DFT results

Compound  Symmetry  System  Method  Result
BaSrMnZn2As2O2  I4mm  +0.5% biaxial strain in the (001) plane  PBEsol+DMFT  highest long-lived on-site d-electron moment in the paramagnetic (PM) phase 4.668 μB; highest instantaneous on-site magnetic moment of the d electrons 4.700 μB
Co4CuSe8 (cobalt copper selenide)  F-43m  biaxial ε∥ = -1%, (111) plane  PBEsol+DMFT  highest long-lived on-site d-electron moment in the paramagnetic (PM) phase 0.098 μB; highest instantaneous on-site magnetic moment of the d electrons 1.357 μB; quasiparticle mass enhancement factor m*/mb 1.157